RuCo$_{2}$Al$_{3}$ (P4/mmm), Pt substitutional on Ru, site fraction 1/4 by vdW-DF-cx → density of states within about 0.4 eV of the Fermi level 0.444 states/eV per atom
Ca$_{2}$Pd$_{2}$Ag (C2/m) by PBEsol (remark: doubtful: it relaxed to a cell whose proportions differ from the given one's by over 8%) → density of states within about 0.4 eV of the Fermi level 0.355 states/eV per atom
Ni$_{9}$Al$_{3}$C (P4/mmm) by HSE06 → density of states within about 0.4 eV of the Fermi level 0.350 states/eV per atom
La$_{2}$AuSb$_{4}$ (P-4m2), Sn substitutional on Sb (site 2 of 3), 6.25% Sn-doped by HSE06 → density of states within about 0.4 eV of the Fermi level 0.320 states/eV per atom
RuNi$_{4}$Ag$_{3}$ (P1) by HSE06 → density of states within about 0.4 eV of the Fermi level 0.309 states/eV per atom, spin polarisation near the Fermi level -21.65 %, largest spin moment on one atom 1.889 μB
LaScNi$_{4}$ (F-43m), Zr substitutional on Sc, site fraction 1/4 by r2SCAN → density of states within about 0.4 eV of the Fermi level 0.687 states/eV per atom
WIrRh$_{2}$ (Amm2), Nb substitutional on W (site 2 of 2), site fraction 1/8 by HISS → density of states within about 0.4 eV of the Fermi level 0.433 states/eV per atom
Ca$_{2}$RhAl$_{3}$ (P6$_{3}$/mmc), neutral Ca vacancy, simulation box of 36 atoms by r2SCAN+D3(BJ)-ATM+SOC → density of states within about 0.4 eV of the Fermi level 0.487 states/eV per atom
Co$_{3}$Pd$_{2}$ (P6$_{3}$/mmc), In substitutional on Pd, 25% In-doped by PBEsol+SOC → density of states within about 0.4 eV of the Fermi level 1.090 states/eV per atom, net spin moment of the cell 11.28 μB, largest spin moment on one atom 1.930 μB, largest orbital moment on one atom, in size 0.103 μB
Ta$_{3}$W$_{2}$Al$_{6}$ (Cmmm) by r2SCAN → density of states within about 0.4 eV of the Fermi level 0.451 states/eV per atom
LaNi$_{2}$Al$_{3}$ (P6/mmm), Y substitutional on La, site fraction 1/9 by LDA → density of states within about 0.4 eV of the Fermi level 0.632 states/eV per atom
CdSnGePAs (P1), Te substitutional on As, site fraction 1/7 by BLYP → density of states within about 0.4 eV of the Fermi level 0.144 states/eV per atom
rock-salt hafnium carbide, Pd substitutional on Hf, 25% Pd-doped by HSEsol → density of states within about 0.4 eV of the Fermi level 0.293 states/eV per atom
filled β-Mn-type Mo$_{3}$Ni$_{2}$N by HSE06 (remark: doubtful: the average over energy may be far from the value at the Fermi level itself, and can even change the other way) → density of states within about 0.4 eV of the Fermi level 0.410 states/eV per atom
delta′-niobium nitride by HSE06 → density of states within about 0.4 eV of the Fermi level 0.150 states/eV per atom
ZrTaC$_{2}$ (R-3m), neutral C vacancy (next to 6 Ta), simulation box of 32 atoms by HSE03 → density of states within about 0.4 eV of the Fermi level 0.233 states/eV per atom
Ca$_{2}$Rh$_{3}$As (R-3m), neutral H in an interstitial position, simulation box of 24 atoms by r2SCAN → density of states within about 0.4 eV of the Fermi level 0.475 states/eV per atom
W5CrN6 (P3m1) by r2SCAN → density of states within about 0.4 eV of the Fermi level 0.550 states/eV per atom, spin polarisation near the Fermi level 3.55 %, largest spin moment on one atom 1.802 μB
CaCu$_{2}$O$_{3}$ (Pmmn) by HSE06 → density of states within about 0.4 eV of the Fermi level 0.214 states/eV per atom
CuSbSe (P2$_{1}$3), Mn substitutional on Cu, 12.5% Mn-doped by PBEsol → density of states within about 0.4 eV of the Fermi level 0.445 states/eV per atom, spin polarisation near the Fermi level -18.00 %, net spin moment of the cell 1.642 μB, largest spin moment on one atom 2.135 μB
Ta$_{2}$MoAlN$_{2}$ (P2$_{1}$/m) by HSE06 → density of states within about 0.4 eV of the Fermi level 0.287 states/eV per atom
LuPd$_{2}$Si$_{2}$ (I4/mmm), neutral Si vacancy, simulation box of 25 atoms by OFR2 → density of states within about 0.4 eV of the Fermi level 0.497 states/eV per atom
Mo$_{3}$Cr (Pm-3n) by PBEsol → density of states within about 0.4 eV of the Fermi level 0.772 states/eV per atom
Hf$_{4}$Nb$_{2}$C$_{3}$N$_{3}$ (P2/m), neutral antisite Hf on the Nb sublattice (next to 4 C and 2 N), simulation box of 24 atoms by r2SCAN → density of states within about 0.4 eV of the Fermi level 0.276 states/eV per atom
CuAu$_{3}$Ag$_{2}$Zn$_{8}$ (Pm) by SG4 → density of states within about 0.4 eV of the Fermi level 0.255 states/eV per atom
La$_{2}$Ag$_{3}$Cu (Pmm2) by LAK → density of states within about 0.4 eV of the Fermi level 0.713 states/eV per atom
EuCdSn (P6$_{3}$mc), Mg substitutional on Sn, site fraction 1/12 by PBEsol (remark: doubtful) → density of states within about 0.4 eV of the Fermi level 2.557 states/eV per atom
rubidium hexachlorotechnetate(IV) (Fm-3m), neutral Cl vacancy, simulation box of 36 atoms by HLE17 → density of states within about 0.4 eV of the Fermi level 0.926 states/eV per atom
Sc$_{3}$AsTe (P2$_{1}$/m) by r2SCAN+SOC → density of states within about 0.4 eV of the Fermi level 0.749 states/eV per atom
V$_{2}$CoNi$_{2}$Si$_{4}$ (P3m1) by AM05 → density of states within about 0.4 eV of the Fermi level 0.703 states/eV per atom, spin polarisation near the Fermi level 12.93 %, largest spin moment on one atom 0.552 μB
TaNb$_{4}$VN$_{6}$ (R3) by PBEsol → density of states within about 0.4 eV of the Fermi level 0.243 states/eV per atom
Mo$_{5}$Cr$_{3}$N$_{8}$ (Pmm2), neutral Mo vacancy (site 4 of 4), simulation box of 32 atoms by HSE06 → density of states within about 0.4 eV of the Fermi level 0.185 states/eV per atom, spin polarisation near the Fermi level 36.99 %, net spin moment of the cell 9.825 μB, largest spin moment on one atom 2.535 μB